First-principles data

Neutral antisite In on the Se sublattice (3-fold site) in rhombohedral YInSe2 (space group R3m) (28-atom cell, from the pure elements) was studied in AM05 (remark: doubtful: it includes the strain energy of another functional's geometry), where its formation energy equals 3.45 eV. Within r2SCAN, B substituting for N (site 3 of 5) in Ti4Mo4C3N5 (space group P3m1) (20% B) is found to have a density of states within about 0.4 eV of the Fermi level of 0.563 states/eV per atom. Ta substituting for Hf in trigonal HfZrAsP (space group P-3m1) (1 in 8) was studied in r2SCAN, where its substitution energy equals 1.49 eV. A slab cut parallel to the (100) plane of PdAu2Sn6 (about 10 Å thick (on the ordered crystal's own axes), with In for the outermost Sn) was studied in PBEsol, where its mean distance to the nearest neighbour equals 2.742 Å, its height between the outermost atoms equals 9.346 Å and its distance from a replaced site to the nearest atom of the rest of the film equals 2.740 Å. tetragonal Hf5MoRu4 (101) (space group P4/mmm) (12.6 Å film) was studied in BEEF-vdW (remark: doubtful: it includes the strain energy of another functional's geometry), where its surface energy equals 2.83 J/m2. Ag substituting for Ta (11-fold site) in orthorhombic Ta5Si3 (space group Fmmm) (1 in 20) was studied in TM (remark: doubtful: it includes the strain energy of another functional's geometry), where its substitution energy equals 2.71 eV. Within HISS, a slab cut parallel to the (110) plane of Sc2NiGa (about 9 Å thick (on the ordered crystal's own axes), with Cu for the outermost Ni) is found to have a calculated band gap of 0.00 eV. A sheet of SnCl2 (space group C2/m) (2 layers) was studied in r2SCAN+rVV10, where its cleavage energy equals 0.31 J/m2. Se substituting for P (site 5 of 7) in rhombohedral Ga2Al5P7 (space group R3m) (1 in 21) was studied in HSE06 (remark: doubtful), where its net spin moment of the cell equals 0.500 μB and its largest spin moment on one atom equals 0.009 μB. A sheet of Sb4SSeTe4 (space group Cm) (1 layer) was studied in rev-vdW-DF2 (remark: doubtful), where its ionization potential equals 5.13 eV. Within r2SCAN+D3(BJ), monoclinic Ga4TeSeS2 (space group Cm) is found to have a volume of 24.4 Å³/atom. orthorhombic In2Al3P3As2 (010) (space group Imm2) (8.1 Å film) was studied in PBEsol, where its surface energy equals 0.78 J/m2. An isolated sheet of monoclinic CoSBr (space group C2/m) (1 layer) was studied in LDA, where its cleavage energy equals 0.29 J/m2. Within PBEsol, Mo substituting for Ga in tetragonal Ga2Te5 (space group I4/m) (1 in 8) is found to have a substitution energy of 2.79 eV. Within HSE06, S substituting for P in CaNi4AsP2 (space group P4/mmm) (1 in 8) is found to have a substitution energy of 0.19 eV. Within LDA, the (110) surface of NbRuCu (space group I4mm) (11.4 Å film) is found to have a calculated band gap of 0.00 eV. Within LDA, orthorhombic YB2C (100) (space group Pbam) (10.0 Å film) is found to have a work function of 2.83 eV. Within HSE06, monoclinic Bi3Sb3Te8 (space group C2/m) is found to have a density of states within about 0.4 eV of the Fermi level of 0.338 states/eV per atom and an energy of mixing from Bi3Te4 and Sb3Te4 in the Cmmm structure of -4.142 meV/atom. Within LDA, the neutral Pd self-interstitial in monoclinic PdNb2S6 (space group C2/m) (27-atom cell, from the pure elements) (remark: doubtful: it includes the strain energy of another functional's geometry) is found to have a formation energy of -0.35 eV. Li substituting for Mg (next to 6 Ga and 6 Mg) in Mg2Ga (space group P-62m) (1 in 24) was studied in PET-OMAD-S (machine-learned potential), where its substitution energy equals -0.29 eV. The (010) surface of CuNi3Sn2Sb (space group Cm) (4.0 Å film) was studied in SevenNet-l3i5 (machine-learned potential), where its surface energy equals 0.92 J/m2. Within r2SCAN+SOC, a neutral Ag-on-Te antisite in Sc6AgTe2 (space group P-62m) (27-atom cell, from the pure elements) (remark: doubtful: it includes the strain energy of another functional's geometry) is found to have a formation energy of 2.88 eV. Ti3B4 (space group Immm) was studied in PBEsol+DMFT, where its largest lasting moment of a d shell in the paramagnet equals 0.085 μB and its largest instantaneous moment of a d shell equals 1.580 μB. rhombohedral Cd2Zn3S2Se3 (11-20) (space group R3m) (4.0 Å film) was studied in r2SCAN, where its ionization potential equals 6.14 eV. Within r2SCAN, Te substituting for Br (site 2 of 2) in monoclinic KTl2Br3 (space group C2/m) (1 in 15) is found to have a net spin moment of the cell of 1 μB and a largest spin moment on one atom of 0.426 μB. Within MACE-MPA-0 (machine-learned potential), As substituting for O (next to 3 Ca and 3 Mg) in trigonal Ca2MgO3 (space group P-3m1) (1 in 12) is found to have a substitution energy of 7.13 eV. Within LAK, rhombohedral LaAgAl4Ge2 (space group R-3m) is found to have a density of states within about 0.4 eV of the Fermi level of 0.213 states/eV per atom. Within HSEsol, a neutral Al-on-Sn antisite (site 3 of 3) in Sr2Ag3AlSn4 (space group P-4m2) (30-atom cell) is found to have a density of states within about 0.4 eV of the Fermi level of 0.245 states/eV per atom. Within PBEsol, Ti substituting for Nb in hexagonal LiNbTe2 (space group P6_3/mmc) (1 in 8) is found to have a calculated widest gap near the Fermi level of 0.411 eV and a calculated gap between filled and empty levels of 0.000 eV. tetragonal TaNi7As2 (space group I4/mmm) was studied in MACE-MPA-0 (machine-learned potential), where its shear modulus (Hill average) equals 57.51 GPa, its Young's modulus (Hill average) equals 155.8 GPa, its elastic constant C11 equals 242.7 GPa, its elastic constant C12 equals 151.1 GPa, its elastic constant C13 equals 152.6 GPa and its elastic constant C33 equals 211.1 GPa. Within r2SCAN, an isolated sheet of rhombohedral VSb3Se8 (space group R-3m) (1 layer) (remark: doubtful: it includes the strain energy of another functional's geometry) is found to have a formation energy of -0.36 eV/atom. Within r2SCAN+SOC, Au substituting for Pd in MgRh2PdB (space group P2/m) (1 in 6) (remark: doubtful: it includes the strain energy of another functional's geometry) is found to have a substitution energy of 0.31 eV.